First-principles data

PET-OMat-S (machine-learned potential) gives TiSc5N6 (P-3m1) (remark: without LO-TO splitting) a maximum zone-center phonon frequency (no LO-TO splitting) of 627 cm^-1. DFT-PBE predicts that CaF2-type platinum dialuminide has an electronic DOS in a window of about ±0.2 eV centered on the Fermi energy of 0.396 states/eV per atom, a ⟨v_F⟩ of 9.988 10⁵ m/s, a modulus of rigidity (Hill average) of 38.16 GPa, an E_VRH of 104.2 GPa, a C11 of 171.1 GPa and a C12 of 108.4 GPa. GLLB-SC predicts that W2Mo2SSe7 (P3m1) (-1% biaxial strain in the (0001) plane) has a computed band gap of 1.08 eV. PBE+D3(BJ) gives TaMo3S6Se2 (P3m1) (under biaxial strain of -4.5% in the (0001) plane) a volume of 16.9 A^3/atom. HSE06@PBE predicts that HfZrPb2O6 (R3m) has a computed minimum direct energy gap of 4.117 eV. DFT-PBEsol gives In2PAs (Cm) (under biaxial strain of +1.6% in the (001) plane) an a of 22.33 Å, a unit cell dimension b of 4.302 Å, a c of 7.275 Å, a calculated density of 5.086 g cm⁻³, an average nearest-neighbor distance ⟨d_NN⟩ of 2.583 Å and a shortest As nearest-neighbour distance of 2.617 Å. SevenNet-l3i5 (machine-learned potential) gives an ultrathin sheet of SnSeTe an average in-plane Young's modulus of the sheet of 25.51 N/m. Measurements on Al2S3 (α, P61) find a band gap of 4.1 eV (300 K). DFT (LDA) gives Al2S3 (P-3m1) a computed minimum direct energy gap of 1.621 eV.